Computed values

vanadium(III) nitride (space group P63/mmc, no. 194), started as NiAs type / DFT-r2SCAN / density of states within about 0.2 eV of the Fermi level: 0.479 states/eV per atom / mean Fermi velocity: 2.741 10⁵ m/s
ZrHfPb2 (space group Pmma, no. 51) / PET-OMat-S (machine-learned potential) / energy of formation: -0.02 eV per atom